Task: estimate the DD-PBE0 on HSE06 geometries result for S on O's site next to interstitial H in monoclinic HfO2 (P21/c) (charge 0, spin 1/2, on the O site with 3 Hf at a mean 2.08 Å, about C1 symmetry, nucleus: Hf with 6 O at 2.05 to 2.26 Å, 1 H at 2.36 Å and 1 S at 2.57 Å, 2.36 Å from the atom with the most spin) (remark: this charge is never the stable one).
Answer: atomic spin population (Voronoi partitioning) 0.000 electrons

Task: estimate the r²SCAN on HSE06 geometries result for N on P's site next to a vacancy of Ga in zinc-blende GaP (F-43m) (charge -2, spin 1/2, about C1 symmetry, nucleus: Ga with 4 P at 2.37 to 2.41 Å, 5.58 Å from the atom with the most spin).
Answer: atomic spin population (Voronoi partitioning) 0.026 electrons

Task: estimate the r²SCAN on HSE06 geometries result for the C–H complex (C(Si)–H(i)) in 3C-SiC (3C polytype, charge 0, spin 1/2, about C3v symmetry, nucleus: C with 4 Si at 1.88 to 1.89 Å, 4.37 Å from the atom with the most spin, mean of 3 alike).
Answer: atomic spin population (Voronoi partitioning) 0.014 electrons

Q: What does DD-PBE0 on HSE06 geometries give for the F–La complex (F(O)–La(Hf)) in zircon-type HfSiO4 (charge -1, spin 1/2, about Cs symmetry, nucleus: Hf with 7 O at 2.07 to 2.22 Å and 1 F at 2.37 Å, 3.31 Å from the atom with the most spin) (remark: this charge is never the stable one)?
A: The atomic spin population (Voronoi partitioning) is 0.015 electrons.

Q: What does PBEsol on HSE06 geometries give for the Si–vacancy complex (Si(Ga)–V(As)) in zinc-blende GaAs (F-43m, no. 216) (charge +1, spin 1/2, about Cs symmetry, nucleus: Si with 3 As at 2.39 Å, part of the defect and with the most spin) (remark: this charge is never the stable one)?
A: The atomic spin population (Voronoi partitioning) is 0.351 electrons.

Task: estimate the PBEsol on HSE06 geometries result for the Pt–Li complex (Pt(Si)–Li(i)) in Si-I (charge -1, spin 1, about Cs symmetry, nucleus: Si with 1 Pt at 2.35 Å, 3 Si at 2.35 to 2.40 Å and 1 Li at 2.69 Å, 2.35 Å from the atom with the most spin, mean of 2 alike) (remark: the ground state is unsure; sensitive to the k-mesh).
Answer: atomic spin population (Voronoi partitioning) 0.136 electrons

Task: estimate the PBEsol on HSE06 geometries result for the Ta–vacancy complex (Ta(Zr)–V(O)) in m-ZrO2 (charge 0, spin 1/2, on the O site with 4 Zr at a mean 2.21 Å, about C1 symmetry, nucleus: Zr with 7 O at 2.05 to 2.27 Å, 3.42 Å from the atom with the most spin).
Answer: atomic spin population (Voronoi partitioning) 0.013 electrons

Q: What does PBEsol on HSE06 geometries give for Co on Sn's site in rutile SnO2 (P42/mnm) (charge +1, spin 1, about C2v symmetry, nucleus: Sn with 6 O at 2.03 to 2.28 Å, 3.92 Å from the atom with the most spin, mean of 2 alike) (remark: the ground state is unsure; another electronic state than HSE06's; not a gapped ground state in this method)?
A: The atomic spin population (Voronoi partitioning) is -0.003 electrons.

Task: estimate the DD-PBE0 on HSE06 geometries result for Al on Hf's site next to W on Hf's site in HfZrO4 (Pc) (polar orthorhombic phase, Hf and Zr in alternate (001) planes, charge -2, spin 3/2, about C1 symmetry, nucleus: W with 6 O at 2.07 to 2.17 Å, part of the defect and with the most spin).
Answer: atomic spin population (Voronoi partitioning) 2.186 electrons

Task: estimate the PBEsol on HSE06 geometries result for an Ir interstitial in β-Si3N4 (P6_3/m, no. 176) (charge +2, spin 1/2, about Ci symmetry, nucleus: Si with 4 N at 1.71 to 1.76 Å, 3.51 Å from the atom with the most spin, mean of 2 alike).
Answer: atomic spin population (Voronoi partitioning) 0.004 electrons

Task: estimate the DD-PBE0 on HSE06 geometries result for the P–vacancy complex (P(In)–V(In)) in zinc-blende InP (F-43m, no. 216) (charge 0, spin 1/2, about Cs symmetry, nucleus: In with 4 P at 2.55 to 2.58 Å, 2.55 Å from the atom with the most spin, mean of 2 alike) (remark: a lower, rearranged state exists).
Answer: atomic spin population (Voronoi partitioning) 0.007 electrons

Q: What does hybrid DFT (HSE06) give for the Si–Ti complex (Si(Ga)–Ti(Ga)) in β-Ga2O3 (charge +1, spin 1/2, on the Ga site with 4 O at a mean 1.84 Å and the Ga site with 6 O at a mean 2.00 Å, about Cs symmetry, nucleus: Si with 4 O at 1.64 to 1.65 Å, part of the defect, 3.31 Å from the atom with the most spin)?
A: The atomic spin population (Voronoi partitioning) is 0.000 electrons.

Q: What does DD-PBE0 on HSE06 geometries give for the Mn–vacancy complex (Mn(Ga)–V(Ga)) in wurtzite GaN (charge 0, spin 5/2, about Cs symmetry, nucleus: Mn with 4 N at 1.72 to 1.98 Å, part of the defect and with the most spin) (remark: may be spin-contaminated)?
A: The atomic spin population (Voronoi partitioning) is 3.052 electrons.

Task: estimate the r²SCAN on HSE06 geometries result for the Ge–La complex (Ge(Al)–La(Al)) in α-Al2O3 (charge +2, spin 1/2, about C1 symmetry, nucleus: La with 11 O at 2.13 to 3.04 Å, part of the defect, 4.13 Å from the atom with the most spin).
Answer: atomic spin population (Voronoi partitioning) 0.034 electrons

Task: estimate the r²SCAN on HSE06 geometries result for a Pt substitutional in diamond-cubic Ge (at the measured lattice, charge +1, spin 1/2, about C3v symmetry, nucleus: Ge with 1 Pt at 2.41 Å and 3 Ge at 2.44 to 2.48 Å, 2.41 Å from the atom with the most spin, mean of 3 alike) (remark: sensitive to the k-mesh).
Answer: atomic spin population (Voronoi partitioning) 0.034 electrons

Task: estimate the DD-PBE0 on HSE06 geometries result for Si-site Mn in zinc-blende Si0.5Ge0.5 (an ordered alloy, charge 0, spin 3/2, about C3v symmetry, nucleus: Si with 4 Ge at 2.40 to 2.41 Å, 3.92 Å from the atom with the most spin, mean of 6 alike) (remark: may be spin-contaminated; sensitive to the k-mesh).
Answer: atomic spin population (Voronoi partitioning) -0.017 electrons